Simulation summary

[r²SCAN+U] KMn2F6 (Fm-3m): shear modulus μ = 37 GPa, E = 97 GPa
[AFQMC on cohesion (against r²SCAN+rVV10)] K₃Ag₃P₂ (R3̄m, no. 166): cohesive energy correction ΔE_coh from AFQMC = -0.19 eV per atom
[r²SCAN] FeB₃ (Pmn2₁, no. 31): net spin moment = 0.00 Bohr magnetons per atom
[r²SCAN+rVV10] MoFeGe (F-43m): bulk modulus B = 224 GPa